{"formula": "cubic sodium selenoantimonate", "sg": "#217", "xc": "HSE", "calculated minimum direct band gap [eV]": 1.92, "calculated SOC-corrected band gap [eV]": 1.87}
{"formula": "orthorhombic lanthanum yttrium oxide", "sg": "#62", "xc": "HSE", "calculated minimum direct band gap [eV]": 6.34}